First-principles data

## Nb2Se3 [P21/m]
r2SCAN+rVV10 results
Nb 4d PDOS at EF (states/eV/Nb atom): 0.66
Se 4p PDOS at EF (states/eV/Se atom): 0.13

## C12H10CoN2O6 [C2/c]
r2SCAN+rVV10 results
elastic constant C11: 39.8 GPa
elastic constant C12: 20.5 GPa
elastic constant C13: 12.9 GPa
elastic constant C22: 143 GPa
elastic constant C23: 9.8 GPa
elastic constant C33: 32.9 GPa

## Ti2Ba5As6 [Pbam]
r2SCAN+rVV10 results
principal component of the electric field gradient at the titanium site: -2.04 ×10²¹ V/m²
EFG asymmetry (Ti): 0.75
magnitude of e²qQ/h at the Ti site: 12.2 MHz
highest Ti NQR frequency: 2.46 MHz

## InIr4B4 [P42/n]
r2SCAN results
mean Bader atomic volume of iridium: 17.6 Å³
mean Bader atomic volume of indium: 17.7 Å³
mean Bader atomic volume of boron: 7.1 Å³

## Pt2PdCa6 [Immm]
r2SCAN results
visible light transmittance of a 10 nm film: 41 %
width of the photon-energy range with hyperbolic dispersion: 0.00 eV
avg. Im ε_inter for λ from 800 to 2500 nm: 28

## ZnSc2Y [Immm]
r2SCAN results
ρ × λ (worst axis): 22.0 ×10⁻¹⁶ Ω m²

## PdBa2As2 [C2/m]
r2SCAN+rVV10 results
cell volume per atom: 28.6 A^3/atom

## InCdAgF6 [P42nm]
HSE06 results
calculated minimum direct energy gap: 3.14 eV
calculated Eg^SOC: 2.93 eV

## C12H18N6O [C2/c]
r2SCAN+rVV10 results
m* of holes at 21° from the a-axis: 0.87 m_e
hole mass mh at 13 degrees from [101]: 3.0 m_e

## Sn3Ag3Sc2 [Pmmm]
r2SCAN results
R(450 nm): 57 %
R(550 nm): 60 %
R(633 nm): 62 %
R(650 nm): 62 %

## CuPd3La2Si4 [P-4m2]
r2SCAN results
remark: metallic, and in good metals electrons carry most of the heat
B/G: 2.18
longitudinal speed of sound: 5.33 km s⁻¹
transverse sound velocity: 2.85 km s⁻¹
Debye-averaged speed of sound: 3.18 km s⁻¹
Debye temperature θD: 360 K
minimum phonon thermal conductivity: 0.89 W/(m K)

## Ca2MgCu6 [P-3m1]
r2SCAN results
elastic constant C11: 69.8 GPa
elastic constant C12: 59.4 GPa
elastic constant C13: 60.9 GPa
elastic constant C33: 92.8 GPa
elastic constant C44: 31.5 GPa
elastic constant C14: 9.8 GPa

## Ga7Ca2Ge [P-4m2]
r2SCAN results
Ca 3d PDOS at EF (states/eV/Ca atom): 0.13
Ga 4s PDOS at EF (states/eV/Ga atom): 0.045
Ga 4p PDOS at EF (states/eV/Ga atom): 0.17
Ge 4s PDOS at EF (states/eV/Ge atom): 0.077
Ge 4p PDOS at EF (states/eV/Ge atom): 0.19

## Sn3Lu5 [P63/mcm], Mössbauer signal from 119Sn nuclei
r2SCAN results
Sn isomer shift δ (vs. CaSnO3 or SnO2): 1.75 mm/s
quadrupolar splitting for Sn: -0.87 mm/s
principal component of the electric field gradient at the tin site: 10.5 ×10²¹ V/m²
EFG asymmetry (Sn): 0.02

## CaP2 [P21/c]
r2SCAN results
B/G: 1.33
longitudinal speed of sound: 5.30 km s⁻¹
transverse sound velocity: 3.25 km s⁻¹
Debye-averaged speed of sound: 3.58 km s⁻¹
Debye temperature θD: 381 K
minimum phonon thermal conductivity: 0.83 W/(m K)

## C13H15AlN2 [P-1]
r2SCAN+rVV10 results
hole mass mh at 11 degrees from [111]: 1.8 m_e
hole mass mh at 5 degrees from [1−11]: 5.2 m_e
hole mass mh at 8 degrees from [10−1]: 11 m_e

## TlPbIrO4 [Imma]
r2SCAN results
average Bader charge of Tl: 0.76 e
average Bader charge of Pb: 1.56 e
average Bader charge of Ir: 1.78 e
average Bader charge of O: -1.02 e

## VTiNaTe4 [P1]
r2SCAN+rVV10 results
formation enthalpy: -0.78 eV per atom

## Au2Ag5 [C2/c]
r2SCAN results
average Bader charge of Ag: 0.12 e
average Bader charge of Au: -0.30 e

## Ti7MnSr6Ba2O24 [Cmm2]
r2SCAN+U results
modulus of elasticity in shear: 113 GPa
Young's modulus (Y): 276 GPa
Poisson's ratio: 0.22
crystallographic density Dx: 5.42 g/cm^3
incompressibility K: 163 GPa
universal anisotropy index (5G_V/GR + KV/KR − 6): 0.10

## In2Y5Ge [I4/mcm]
r2SCAN results
germanium 4s occupation number per atom: 1.4
Ge 4s-band center vs. EF (occupied states): -8.28 eV
germanium 4p occupation number per atom: 3.3
Ge 4p-band center vs. EF (occupied states): -2.11 eV

## GaRh2CoSc4 [R-3m]
r2SCAN results
closest Sc–Co contact distance: 2.72 Å
closest Sc–Rh contact distance: 2.74 Å
closest Sc–Ga contact distance: 2.83 Å

## Ga2FeSc8 [C2/m]
r2SCAN results
log-log slope of magnetic moment versus volume: 2.95
incompressibility K: 66.8 GPa

## strontium arsenide [I-42d]
r2SCAN+rVV10 results
formation enthalpy: -1.34 eV per atom
experimental value: Sr3As2 (phase not stated): formation enthalpy -147.3 kcal/mol, or -1.278 eV/atom (298 K)